Calculated properties

crystal  symmetry  system  functional  remark  result
Na2Cu2CrTe4  C2/m  -  r2SCAN meta-GGA  -  density of states within about 0.2 eV of the Fermi level 0.296 states/eV per atom; spin polarisation near the Fermi level 7.15 %; largest spin moment on one atom 3.312 μB
MgNi2  Fd-3m  Ag substituting for Ni, 1 in 16  SevenNet-l3i5 (machine-learned potential)  -  substitution energy 0.7 eV
SbSe2  P-3m1  two-dimensional structure, 5 layers  HISS  -  work function 5.7 eV
PtCa2O4  Cmmm  neutral calcium vacancy defect, 28-atom cell, from the pure elements  DFT-LDA  doubtful: it includes the strain energy of another functional's geometry  defect formation energy 7.8 eV
ordered W0.5Mo0.5Te2  P-6m2  -  r2SCAN+rVV10  -  lattice constant a 3.546 Å; lattice constant c 14.22 Å
ordered CrW0.5Mo0.5N2  P3m1  -  GGA-PBEsol  -  bulk modulus 375 GPa
ZrCuP2 (100)  P4/nmm  8.9 Å film  DFT-LDA  doubtful: it includes the strain energy of another functional's geometry  surface energy 1.7 J/m2
Sn2CuNiPd4  Pmmm  silver substitutional on nickel, 1 in 4  r2SCAN+rVV10  -  density of states within about 0.4 eV of the Fermi level 0.399 states/eV per atom
NiAgS4  P2/c  neutral Ag vacancy, 24-atom cell, from the pure elements  DFT-LDA  doubtful: it includes the strain energy of another functional's geometry  defect formation energy 0.8 eV
CoFe2Mn2  R-3m  -  GGA-PBEsol  -  lattice constant a 2.421 Å; lattice constant c 29.74 Å; density 9.254 g/cm³; mean distance to the nearest neighbour 2.390 Å; shortest distance between two atoms 2.383 Å
TiFr4Se4  I-42m  neutral selenium vacancy defect, 36-atom cell, from the pure elements  PET-MAD-S 1.6+D3(BJ) (machine-learned potential)  -  defect formation energy 4.1 eV
Al3PdIr2Zr3 (10-10)  P-62m  12.3 Å film  GGA-PBEsol  -  density of states within about 0.2 eV of the Fermi level 0.688 states/eV per atom